Simulation summary

Y4HfZn5 (P4/mmm, no. 123); r2SCAN; free-carrier plasma energy without interband screening: 3.33 eV; lowest principal unscreened plasma frequency: 2.20 eV; lowest bulk plasmon energy: 13.12 eV; solar-weighted absorptance of an optically thick sample: 48 %; visible light transmission (VLT) through a 10 nm film: 25 %; width of the hyperbolic region: 0.00 eV
BaCa3Au4 (P4/mmm, no. 123); r2SCAN; free-carrier plasma energy without interband screening: 5.06 eV; lowest principal unscreened plasma frequency: 4.95 eV; lowest bulk plasmon energy: 10.38 eV; localised surface plasmon Q factor (−ε_1/ε_2) for 633 nm light: 0.73; solar-weighted absorptance of an optically thick sample: 37 %; visible light transmission (VLT) through a 10 nm film: 62 %
Pd6AuAl2 (Fmmm, no. 69); r2SCAN; free-carrier plasma energy without interband screening: 6.16 eV; lowest principal unscreened plasma frequency: 5.97 eV; localised surface plasmon Q factor (−ε_1/ε_2) for 633 nm light: 0.53; solar-weighted absorptance of an optically thick sample: 34 %; visible light transmission (VLT) through a 10 nm film: 31 %; width of the hyperbolic region: 0.00 eV
BaCa2Cu2Ge2 (R-3m); r2SCAN; free-carrier plasma energy without interband screening: 1.73 eV; lowest principal unscreened plasma frequency: 1.54 eV; lowest bulk plasmon energy: 11.67 eV; solar-weighted absorptance of an optically thick sample: 59 %; visible light transmission (VLT) through a 10 nm film: 26 %; width of the hyperbolic region: 0.00 eV